First-principles data

r²SCAN+rVV10 predicts that a-Se-S-Ge (14 at.% S and 10 at.% Ge, balance Se) (remark: a learned potential made the glass; this method failed its lab check; its conductivities tend to be low) has an AF thermal conductivity at 600 K of 0.128 W/m-K.
r²SCAN+rVV10 gives amorphous Sb23Ge21Te56 (remark: a learned potential made the glass; this method failed its lab check; its conductivities tend to be low) an AF thermal conductivity at 100 K of 0.154 W/m-K, an AF thermal conductivity at 150 K of 0.161 W/m-K, an AF thermal conductivity at 200 K of 0.163 W/m-K, an AF thermal conductivity at 250 K of 0.165 W/m-K, an AF thermal conductivity at 400 K of 0.166 W/m-K and an AF thermal conductivity at 500 K of 0.166 W/m-K.
r²SCAN+rVV10 gives amorphous zinc indium zirconium oxide (In/(Zn+In+Zr) = 0.31, Zr/(Zn+In+Zr) = 0.3) (remark: a learned potential made the glass; this method failed its lab check; its conductivities tend to be low) an AF thermal conductivity at 100 K of 0.473 W/m-K, an AF thermal conductivity at 150 K of 0.633 W/m-K, an AF thermal conductivity at 200 K of 0.742 W/m-K, an AF thermal conductivity at 250 K of 0.817 W/m-K, an AF thermal conductivity at 400 K of 0.931 W/m-K and an AF thermal conductivity at 500 K of 0.964 W/m-K.
r²SCAN+rVV10 gives a-Se-Sb-As (9 at.% Sb and 7 at.% As, balance Se) (remark: a learned potential made the glass; this method failed its lab check; its conductivities tend to be low) an AF thermal conductivity at 600 K of 0.136 W/m-K.
r²SCAN+rVV10 predicts that amorphous Zn43In30Ga27 oxide (remark: a learned potential made the glass; this method failed its lab check; its conductivities tend to be low) has an AF thermal conductivity at 600 K of 0.889 W/m-K.
r²SCAN+rVV10 predicts that a-Te-Ge (47 at.% Ge, balance Te) (remark: a learned potential made the glass; this method failed its lab check; its conductivities tend to be low) has an AF thermal conductivity at 600 K of 0.169 W/m-K.
r²SCAN+rVV10 predicts that a-Te-P-Se (13 at.% P and 11 at.% Se, balance Te) (remark: a learned potential made the glass; this method failed its lab check; its conductivities tend to be low) has an AF thermal conductivity at 600 K of 0.138 W/m-K.
r²SCAN+rVV10 gives a-As-Te-Sb-Ge (37 at.% Te, 16 at.% Sb and 8 at.% Ge, balance As) (remark: a learned potential made the glass; this method failed its lab check; its conductivities tend to be low) an AF thermal conductivity at 600 K of 0.151 W/m-K.